Calculated properties

* SiH<sub>2</sub>I<sub>2</sub>* dissociation to SiH<sub>2</sub>I* and I* on the Ni/Si-terminated NiSi(111) surface at a preadsorbed PF<sub>3</sub> coverage of 2.6 nm⁻², surface cell area 1.16 nm²: optB88-vdW//rev-vdW-DF2 (remark: not checked against measurements; it may split as it lands) ΔE<sub>rxn</sub> (species adsorbed separately) -1.52 eV
* wurtzite CdSe (P63mc) with I on 6.25% of the Se sites (1.1×10²¹ cm⁻³), periodic array of neutral dopants, at the undoped r2SCAN+rVV10 lattice, no spin-orbit coupling: TASK on r2SCAN geometries (remark: not checked against measurements) height of the Fermi level above the conduction band bottom 1.336 eV
* the Σ3 (111)[1-10] symmetric tilt grain boundary in fcc Ag, pulled along its normal at 0 K with the lateral lattice held, 12-site bicrystal 2.9 Å across at its narrowest with boundaries 14 Å apart, 450 eV cutoff, strain counted from the clean bicrystal's length: r2SCAN meta-GGA length of the Ag–Ag bond that lengthens most under the load, at 0% strain 2.90 angstrom, r<sub>void</sub> (largest void, to the closest nucleus) at 0% applied strain 2.0 angstrom
* reaction of the HF<sub>2</sub>⁻ anion with WO<sub>2</sub>(OH)–OWO<sub>2</sub>OH (model compound for WO<sub>3</sub>) that cleaves the W–O linkage in water, 2 additional explicit water molecules, 1 M etchant, pathway in which the metal first binds the incoming group: ωB97M-V/SMD//B3LYP-D4 (remark: this method missed its lab check; includes the metal's uptake of water; the metal may hold too few waters; forms with a further bridge, which can be much lower, were left out) E<sub>el</sub>(reactant complex) − E<sub>el</sub>(separated reactants) -118.2 kJ mol⁻¹, E<sub>el</sub>(TS1, W-F formation) − E<sub>el</sub>(separated reactants) -113.2 kJ mol⁻¹, ΔE<sub>elec</sub> of Int1 (incoming non-aqua ligand coordinated to the metal, bond not yet cleaved) relative to infinitely separated reactants -139.0 kJ mol⁻¹, SCF energy of TS2 relative to the separated reactants, W-F bond making with H transfer -122.7 kJ mol⁻¹, electronic energy of the second reaction intermediate referenced to the free reactants (before bond cleavage, metal bearing a new non-water ligand) -181.4 kJ mol⁻¹, relative electronic energy of the product complex (separated reactants set to zero) -149.0 kJ mol⁻¹
* ZrO<sub>2</sub> in the antipolar Pbca structure, dual-substituted on the cation sublattice with 6.25% Ca and 12.5% Nb, no applied stress, one SQS realization with cell contents Zr<sub>26</sub>Nb<sub>4</sub>Ca<sub>2</sub>O<sub>64</sub>: r2SCAN+rVV10 average Bader charge per Nb atom 2.87 e, average Bader charge per Zr atom 2.69 e, average Bader charge per Ca atom 1.58 e, average Bader charge per O atom -1.32 e
* hafnium(IV) silicate in No. 141, (La<sub>Hf</sub> + Si<sub>Hf</sub>) complex, charge -2, spin 1/2, about C1 symmetry, nucleus: O with 1 Si at 1.59 Å and 1 Hf at 2.09 Å, 2.66 Å from the atom with the most spin: DD-PBE0 on HSE06 geometries isotropic part of the ¹⁷O hyperfine tensor -81.0 MHz, A<sub>dip</sub>(¹⁷O) (A∥ = A<sub>iso</sub> + 2A_dip) -6.19 MHz, eQV_zz/h at the ¹⁷O nucleus -2.65 MHz, Voronoi spin population of the atom 0.061 electrons
* clean (100) surface of tungsten, one impact of a neutral 25 eV He atom, at normal incidence, lateral offsets 1.16 Å and 1.63 Å from two W atoms at the top, surface at 0 K: PBEsol on r2SCAN geometries (remark: not checked against measurements; a longer run might end differently; one trajectory, not a mean) irreversible energy change: relaxed slab with the He and all ejecta at rest, over the untouched slab and the free projectile 5.32 eV
* GaP (F-43m) with Si on 1.56% of the P sites (3.9×10²⁰ cm⁻³), periodic array of neutral dopants, at the undoped r2SCAN lattice, no spin-orbit coupling: TASK on r2SCAN geometries (remark: not checked against measurements) relative band velocity at E<sub>F</sub> (doped/undoped, with the dopant-array band-folding correction) 0.91, retained spectral weight (unfolded band, Fermi surface) 78 %, site-projected band weight on Si (Fermi surface) 5.9 %, projected weight of the undoped band on the atom to be replaced, at the Fermi surface 1.2 %
* rutile SnO2 in P42/mnm, Au on Sn's site, net spin 0 μB at charge +1 and 1 μB at charge 0: HISS mass-weighted lattice relaxation ΔQ between the +1 and 0 charge states 1.80 amu^½ Å, maximum displacement of any atom between the q = +1 and q = 0 geometries 0.21 angstrom
* gaseous AlMe2(nBu), name: butyldimethylaluminium: G0W0@ωB97X-D3(BJ)//ωB97X-D3(BJ) (remark: not checked against measurements) E<sub>B</sub> of occupied level 8 (numbered from the HOMO, degenerate levels grouped) 13.9 eV, E<sub>B</sub> of occupied level 9 (numbered from the HOMO, degenerate levels grouped) 14.6 eV, E<sub>B</sub> of occupied level 10 (numbered from the HOMO, degenerate levels grouped) 15.9 eV, E<sub>B</sub> of occupied level 11 (numbered from the HOMO, degenerate levels grouped) 18.8 eV, E<sub>B</sub> of occupied level 12 (numbered from the HOMO, degenerate levels grouped) 20.9 eV, E<sub>B</sub> of occupied level 13 (numbered from the HOMO, degenerate levels grouped) 21.6 eV
* hydroxylated α-Al2O3(0001), with 15.3 bridging OH per nm², band of the bend of OH bonded to two Al (the highest in wavenumber of 4 such; one mode per cell) at the reacting site after the step O-H* + Si(nPr)Cl3 → O-Si(nPr)Cl2* + HCl, 1.4 nm² cell: r2SCAN+rVV10 (remark: not checked against measurements; the product may have lower forms) IR intensity per cell with the field normal to the surface 2.1 km/mol
* a-In-Ga-O (cation ratio In:Ga = 1:5), O vacancy holding one H (charge 0; as H on metal; the missing O was bonded to 1 In and 2 Ga; nearest metals Ga at 1.8 Å, Ga at 2.2 Å, In at 2.2 Å, Ga at 2.9 Å and Ga at 3.3 Å): LAK on r2SCAN geometries (remark: not checked against measurements; a learned potential made the glass; it may ionize in a larger cell; this form is never the stable one in HSE06) overall ESR hyperfine broadening from In, Ga and H nuclei (standard deviation σ) 120.0 mT, standard deviation of the full EPR spectrum due to In, Ga and H hyperfine splittings excluding the largest-contributing nucleus 21.0 mT, spin participation ratio (as a fraction of a cell of about 180 atoms) 0.027
* free-standing (101) slab of tetragonal (P42/nmc) Hf<sub>0.5</sub>Zr<sub>0.5</sub>O<sub>2</sub> with 5 cation layers, indexed using lattice parameters 3.6, 3.6 and 5.2 Å, alternating planes of hafnium and zirconium, uptake of 2 H<sub>2</sub>O per 45 Å² cell on each face: PBEsol on r2SCAN+rVV10 geometries (remark: not checked against measurements; it may have no barrier to the lower form; sensitive to the arrangement of H; only metastable) size of the vacuum-level shift from one face to the other 0.16 eV
* amorphous In-Ga-Zn oxide (In:Ga:Zn = 10:1:1), O atom (bonded to 2 In and 1 Ga; 2.86 Å from the defect) at an O vacancy (charge +2; the missing O was bonded to 3 In and 1 Ga; nearest metals Ga at 2.2 Å, In at 2.3 Å, In at 2.8 Å and Ga at 3.9 Å): r2SCAN meta-GGA (remark: not checked against measurements; a learned potential made the glass; includes a lasting rearrangement of the glass; without the cell's charged background, about 0.2 eV higher per unit of positive charge; with the core hole its sign may differ) O 1s binding energy shift without final-state effects, relative to the O average in the defect-free film 0.26 eV, initial-state ΔBE(O 1s) vs. the same atom without the defect 0.11 eV
* intermediate of the gas-phase ligand exchange AlF3 + Al(N(CH3)2)3 → Al(N(CH3)2)F2 + Al(N(CH3)2)2F, singlet, with both the reactant and the product bonds: ωB97X-D3(BJ) relative entropy at 298 K and 1 bar (vs. separated reactants) -169.1 J/(mol K), Hirshfeld fragment charge (first reactant) -0.16 e
* SiH<sub>4</sub> on Br/Mo(321) at an Br precoverage of 6.3 atoms/nm², surface cell area 1.11 nm²: RPBE//rev-vdW-DF2 (remark: the same calculation in rev-vdW-DF2 missed its lab check on clean surfaces; the layer rearranges into a higher form than its reference, and a lower one may exist; an adsorbed state may be short-lived; it may split as it lands) binding energy to the surface (negative if bound) 0.19 eV
* titanium disilicide in No. 70, unsupported 1.24-nm-thick nanosheet with (010) faces, made, axes labelled so that a is shortest and c longest, 18-layer slab, both surfaces Si-terminated, cut plane 0.72 Å above the next Ti layer, 4.9 Cl atoms/nm² in an ordered overlayer on the upper surface, T = 300 K, transport along [100], atomic-sphere projection: r2SCAN meta-GGA G<sub>ads</sub>/G<sub>total</sub> (ballistic, adsorbed Cl) 1.1 %, proportion of the total ballistic conductance G<sub>bal</sub> in atomic plane 1 from the top (a plane of silicon) 1.5 %, proportion of the total ballistic conductance G<sub>bal</sub> in atomic plane 2 from the top (a plane of titanium) 12.5 %, proportion of the total ballistic conductance G<sub>bal</sub> in atomic plane 3 from the top (a plane of silicon) 1.1 %, proportion of the total ballistic conductance G<sub>bal</sub> in atomic plane 4 from the top (a plane of silicon) 1.2 %, proportion of the total ballistic conductance G<sub>bal</sub> in atomic plane 5 from the top (a plane of titanium) 9.8 %
* rock-salt lead monosulfide, W<sub>Pb</sub> center: r2SCAN+rVV10 (remark: the spin is unsure) no. of unpaired e⁻ (charge +4) 0.0, no. of unpaired e⁻ (charge +3) 1, no. of unpaired e⁻ (charge +2) 2, on-site magnetic moment of W in the +3 charge state, integrated over the PAW sphere 0.93 μ_B, on-site magnetic moment of W in the +2 charge state, integrated over the PAW sphere 1.68 μ_B
* amorphous indium gallium zinc oxide with an atomic ratio of In:Ga:Zn = 1:1:2, Zn atom (bonded to 4 O; 3.65 Å from the defect) at an O vacancy with one H 2.4 Å away (charge -1; as H on metal; the missing O was bonded to 1 In, 1 Ga and 2 Zn; the metals nearest to the vacant site are Zn at 1.5 Å, Zn at 1.6 Å, In at 2.0 Å, Ga at 3.0 Å and Ga at 3.6 Å): r2SCAN meta-GGA (remark: not checked against measurements; a learned potential made the glass; it may ionize in a larger cell; metals trap two of the electrons, and in HSE06 such forms are almost never as stable as charge +1; includes a lasting rearrangement of the glass; without the cell's charged background, about 0.2 eV higher per unit of positive charge; with the core hole its sign may differ) Zn 1s binding energy shift without final-state effects, relative to the Zn average in the defect-free film -0.41 eV, initial-state ΔBE(Zn 1s) vs. the same atom without the defect 0.07 eV
* oxidation by aqueous ClO⁻ of the Si-Si bond at a (100)-like SiH<sub>2</sub>-Si edge site of the H-terminated Si10 cage model of silicon, 1 M etchant, +3 explicit H2O, multi-step oxidation: B3LYP-D4/C-PCM (remark: this method missed its lab check; only the oxidant's O transfer was searched, and its Cl transfer may be much faster) Gibbs free energy rise ΔG (25 °C, between the two barrier-defining points of ωB97M-V) 58.6 kJ mol⁻¹
* a-Ga-Zn-O (cation ratio Ga:Zn = 1:1), O atom (bonded to 2 Ga and 1 Zn; 2.98 Å from the defect) at interstitial H (charge +1; as a hydroxyl; nearest metals Ga at 2.3 Å, Ga at 2.3 Å, Zn at 2.4 Å, Ga at 2.7 Å and Zn at 3.0 Å): HSE06 on r2SCAN geometries (remark: such values missed their lab check; a learned potential made the glass; includes a lasting rearrangement of the glass) NQCC C_Q for ¹⁷O 4.04 MHz
* a-In-Zn-O (cation ratio In:Zn = 1:3), In atom (bonded to 5 O; to 6 O without the defect; 2.70 Å from the defect) at an O vacancy holding one H (charge -1; as H on metal; the missing O was bonded to 3 In and 1 Zn; nearest metals In at 1.6 Å, In at 2.0 Å, Zn at 2.3 Å, In at 2.7 Å and In at 3.6 Å): r2SCAN meta-GGA (remark: such values missed their lab check, which had only other elements; a learned potential made the glass; it may ionize in a larger cell; metals trap two of the electrons, and in HSE06 such forms are almost never as stable as charge +1) ¹¹⁵In C_Q -245 MHz, electric field gradient asymmetry parameter 0.66
* Pb adatom on free-standing O-doped 1H-MoSe<sub>2</sub> monolayer (one upper-face Se replaced by O), in its adsorbed configuration, reached from the upper face: r2SCAN+rVV10 (remark: this method missed its lab check) h above the central plane of the sheet 3.44 angstrom
* α-cristobalite SiO2(101) with 4.9 single silanols per nm², reaction O-H* + Fe(iPr-amd)2 → O-Fe(iPr-amd)* + HiPr-amd (first ligand exchange; iPr-amd = N,N'-diisopropylacetamidinato), 1.63 nm² cell: ωB97M-V//r2SCAN+rVV10 (remark: r2SCAN+rVV10 missed its lab check on barriers) activation barrier relative to the adsorbed state 0.20 eV, E<sub>TS</sub> relative to separated reactants -1.21 eV, reverse barrier from the adsorbed products 0.98 eV, energetic span δE, max(E<sub>j</sub> − E<sub>i</sub>) with state j after state i, desorption included 1.53 eV